DFT results

| formula | case | method | remark | energy relative to the same capacitor with a film that started polar [meV per formula unit] |
|---|---|---|---|---|
| shorted capacitor of tetragonal (P42/nmc) ZrO2 (100) between O-ended IrO2(100) electrodes | 8 cation planes thick, clamped to the polar phase's lattice, pseudocubic indices, fourfold axis in the plane along the polar phase's long axis, rutile IrO2 strained to fit the film, single domain | PBEsol with a finer k-mesh on r2SCAN+rVV10 geometries | not checked against measurements; an electrode reconstructed in the reference capacitor; an interface reacted in the reference capacitor; the film didn't stay polar in the reference capacitor | -1 |